Simulation summary

Within transition-state theory on rev-vdW-DF2//r2SCAN+rVV10 (no better than guessing on published processes), the initial uptake of bis(ethylcyclopentadienyl)ruthenium after the inhibitor bis(dimethylamino)dimethylsilane (100 Pa; a layer with a one-molecule gap in each cell wherever it stays) on bare Ru(0001) versus AlN(0001), with NH2 on three in four of the top Al atoms and NH3 on the rest (precursor at 10 Pa) (remark: this method missed its lab check on sticking probabilities; first steps on ideal surfaces, not a film's selectivity; this approach missed its lab check on selectivity; uptake on AlN may be too low; uptake on Ru(0001) may be too high) is found to have a log10 of the Ru(0001)/AlN uptake rate ratio at 150 °C of 37.0, a log10 of the Ru(0001)/AlN uptake rate ratio at 250 °C of 30.6 and a log10 of the Ru(0001)/AlN uptake rate ratio at 350 °C of 25.9.